First-principles data

With PBE0-D3(BJ)/SMD//B3LYP-D4, we obtain for aqueous Si-F bond hydrolysis in the halogen-etched Si model cluster Si(SiH3)3-F (associative pathway in pure water, 3 extra explicit H2O) (remark: this method missed its lab check; in ωB97M-V/SMD it lies below a neighboring minimum, so is no barrier from that side) a first transition-state Gibbs energy referenced to infinitely separated reactants (silicon–oxygen bond formation and 2 hydrogen transfers, 25 °C) of 68.7 kJ/mol.
With PBE0-D3(BJ)/SMD//B3LYP-D4, we obtain for water-induced Si–O bond scission in aqueous Si(OH)3-OSiH3 (a molecular model of SiO2) (associative pathway in pure water, 6 extra explicit H2O) (remark: this method missed its lab check; in ωB97M-V/SMD it lies below a neighboring minimum, so is no barrier from that side) a G(TS1) − G(separated reactants) for Si–O bond formation with H transfer at 25 °C of 59.2 kJ/mol, a ΔG of TS2 vs. separated reactants (H transfer, 25 °C) of 69.9 kJ/mol and a ΔG(separated reactants → Si-O cleavage TS3) at 25 °C of 72.0 kJ/mol.